| crystal | space group | system | theory | MLIP ordering energy (MLIP-relaxed cells, no DFT relaxation) [meV per atom] |
|---|---|---|---|---|
| half-Heusler HfIrBi | F-43m, #216 | pair: Bi Hf | a learned potential, in random cells that it relaxed and DFT didn't | 226 |